{"compound": "CO adsorbed on bare monoclinic HfO2(-111)", "system": "coverage 0.76 per nm², intact", "method": "rev-vdW-DF2//r2SCAN+rVV10", "ΔE_ads (negative means binding) [eV]": -0.54}
{"compound": "NiAl", "space_group": "Pm-3m, No. 221", "system": "vacancy-assisted manganese migration, Ni-site substitutional–vacancy pair, vacancy also on the Ni site", "method": "PBEsol on r2SCAN geometries", "remark": "not checked against measurements; an upper bound; activation energies built on it missed their lab check", "barrier to long-range 3D migration [eV]": 2.68, "peak energy of the highest impurity–vacancy exchange step, measured from the most strongly bound impurity–vacancy pair [eV]": 2.27}
{"compound": "In-Ga-Zn oxide (amorphous, 5:1:6 metal atomic ratio)", "system": "O atom (bonded to 1 In and 3 Zn; 2.96 Å from the defect) at an O vacancy holding one H (charge +1; as H on metal; the missing O was bonded to 4 In; nearest metals In at 1.9 Å, In at 2.3 Å, In at 2.3 Å, In at 2.4 Å and In at 3.8 Å)", "method": "HSE06 on r2SCAN geometries", "remark": "such values missed their lab check; a learned potential made the glass", "¹⁷O C_Q [MHz]": -2.66}
{"compound": "one Cr atom on free-standing pristine monolayer 1H-MoTe2", "method": "rev-vdW-DF2 on r2SCAN+rVV10 geometries", "remark": "not checked against measurements; the top is a crossing of two electronic states; assumes that the spin changes freely", "trans-sheet penetration energy barrier measured from the deepest adsorption or binding site [eV]": 2.89}